Computed values

Crystal & Symmetry & Case & Method & Remark & Result & expt. \\
\hline
CoFeO2(OH)2 & P21/c & - & r²SCAN+U & - & largest atomic moment 3.95 μB; magnetisation 0.00 T; lead of parallel spins over the best other order -105 meV per magnetic atom & - \\
AgO$_{6}$Se$_{2}$Tl$_{3}$ & P$\bar{3}$m1, trigonal & - & r²SCAN+rVV10 & - & density 7.29 g/cm³; cohesive energy 3.53 eV/atom & - \\
ZrH3 & Pm-3n & - & DFT-PBEsol & - & net magnetic moment 0.0 μB/atom & - \\
H$_{6}$RuYZn & F$\bar{4}$3m, cubic & - & DFT (r2SCAN) & the magnetic order is undecided & net magnetic moment 0.0 μB/atom & - \\
Al$_{6}$Lu$_{3}$Pt$_{5}$ & R$\bar{3}$m, rhombohedral & - & DFT (r2SCAN) & - & formation energy -1.1 eV/atom & - \\
Cu3Au-type Pt$_{3}$Zn & - & - & DFT (r2SCAN) & - & bulk modulus 236 GPa & - \\
Ba$_{4}$N$_{4}$O$_{8}$Zr$_{5}$ & I4/mmm, tetragonal & - & r²SCAN+rVV10 & - & volume 15 Å³/atom & - \\
Ga$_{4}$Hf & Cmcm, orthorhombic & - & DFT-PBE & - & density 8.68 g/cm³; energy above competing phases 73 meV/atom; cohesive energy 3.61 eV/atom; states at Fermi level 0.48 per eV per atom & - \\
FeO$_{10}$Sr$_{9}$ & C2/m, monoclinic & - & r²SCAN+U & - & net magnetic moment 0.0 μB/atom & - \\
As$_{2}$Zn$_{3}$ & I$\bar{4}$2d, tetragonal & - & hybrid DFT (HSE06) & - & formation energy -0.2 eV/atom & As2Zn3 (phase not stated): formation enthalpy = -133.89 kJ/mol, or -0.27754 eV/atom (single crystal, 298.15 K) \\
Pd$_{10}$Rb$_{3}$Sr$_{2}$Tl$_{5}$ & C2/m, monoclinic & - & DFT (r2SCAN) & - & formation energy -0.3 eV/atom & - \\
Ir$_{7}$Ta & Fm$\bar{3}$m, cubic & - & DFT (r2SCAN) & - & shear modulus 225 GPa; Young's modulus 559 GPa & - \\
LaC9 & P-3m1 & - & DFT (r2SCAN) & - & calculated band gap 0.0 eV & - \\
Ge$_{2}$Ni$_{2}$Pr & I4/mmm, tetragonal & - & DFT-PBE & - & shear modulus 48.6 GPa; Young's modulus 127 GPa & - \\
I$_{2}$MgO$_{8}$ & C2/c, monoclinic & - & DFT (r2SCAN) & - & volume 12 Å³/atom & - \\
Cl$_{2}$CoF$_{4}$Rb$_{2}$ & I4/mmm, tetragonal & - & r²SCAN+U & the magnetic order is undecided & largest atomic moment 1.05 μB; magnetisation 0.00 T; lead of parallel spins over the best other order 0.0 meV per magnetic atom & - \\
LiNa$_{5}$O$_{3}$ & C2/m, monoclinic & - & DFT-PBE & - & calculated band gap 1.9 eV & - \\
LaPPt & P6$_{3}$/mmc, hexagonal & - & DFT (r2SCAN) & - & volume 21 Å³/atom & - \\
HfO$_{6}$Ra$_{2}$W & I4/mmm, tetragonal & - & hybrid DFT (HSE06) & - & net magnetic moment 0.0 μB/atom & - \\
GaO$_{4}$P & C2, monoclinic & - & DFT-PBE & - & density 3.52 g/cm³; energy above competing phases 122 meV/atom; cohesive energy 5.08 eV/atom & GaO4P (trigonal (quartz form), P3121): density = 3.54 g/cm³ (X-ray density) \\
BLu$_{2}$Ni$_{6}$ & Fm$\bar{3}$m, cubic & - & DFT-PBE & - & density 10.15 g/cm³; energy above competing phases 33 meV/atom; cohesive energy 5.25 eV/atom; states at Fermi level 1.15 per eV per atom & - \\
Cd3Zn3(BO3)4 & R3 & - & r²SCANh & - & net magnetic moment 0.0 μB/atom & - \\
BiClSe & Pnma, orthorhombic & - & r²SCAN+D3 & - & density 6.39 g/cm³; energy above competing phases 6 meV/atom & - \\
NaGaTe₂ (sodium gallium telluride) & I4/mcm, no. 140 & start: r²SCAN & GW (G0W0 from r²SCAN) & - & calculated band gap 1.3 eV & - \\